Formula; Space group; System; Theory; Result
hexagonal diamond Si; P63/mmc; +1.5% shear strain between [1-100] and [11-20]; RPBE; "strain energy per atom 0.963 meV/atom; shear stress σ_s 0.992 GPa"
tetragonal PbTiO₃; P4mm, tetragonal; -1.6% (001) biaxial strain; LDA; "strain energy per atom 3.485 meV/atom; mean in-plane normal stress in the tension-positive convention -2.634 GPa"
α-GeTe; R3m; +2% biaxial strain in the (0001) plane, other dimensions held; MACE-MPA-0 (machine-learned potential); "strain energy per atom 6.508 meV/atom; mean in-plane normal stress in the tension-positive convention 1.765 GPa"
cubic AlP; -; (001) plane strained biaxially by +2.4%, remaining dimensions unchanged; PBE+D3; "strain energy per atom 13.42 meV/atom; mean in-plane normal stress in the tension-positive convention 4.147 GPa"
berndtite (SnS₂); P3̄m1, trigonal; +1% (0001) biaxial strain; PET-MAD-S 1.6+D3(BJ) (machine-learned potential); "strain energy per atom 2.335 meV/atom; mean in-plane normal stress in the tension-positive convention 1.610 GPa"
cubic SrF2; Fm-3m; +0.75% biaxial strain in the (110) plane; PBEsol; "strain energy per atom 0.444 meV/atom; mean in-plane normal stress in the tension-positive convention 0.910 GPa"
CaZn2Sb2; P-3m1; +1% biaxial strain in the (0001) plane; SevenNet-l3i5 (machine-learned potential); "strain energy per atom 1.153 meV/atom; mean in-plane normal stress in the tension-positive convention 0.697 GPa"
InAl₂NAs₂; I4̄m2, tetragonal; -1% (001) biaxial strain; r2SCAN; "strain energy per atom 1.635 meV/atom; mean in-plane normal stress in the tension-positive convention -1.416 GPa"
zinc-blende ZnSe; -; (110) plane strained biaxially by +3%, remaining dimensions unchanged; PBEsol; "strain energy per atom 16.07 meV/atom; mean in-plane normal stress in the tension-positive convention 4.034 GPa"
InAl₂P₂As; I4̄m2, tetragonal; +3% (001) biaxial strain; PBEsol+D3; "strain energy per atom 12.52 meV/atom; mean in-plane normal stress in the tension-positive convention 2.833 GPa"
orthorhombic SiS₂; -; +2.4% [100] uniaxial strain; MACE-MPA-0+D3(BJ) (machine-learned potential); "strain energy per atom 0.326 meV/atom; uniaxial normal stress (compression negative) 0.166 GPa"
zinc-blende CdS; -; +1.5% (001) biaxial strain; PBE; "strain energy per atom 1.649 meV/atom; mean in-plane normal stress in the tension-positive convention 0.694 GPa"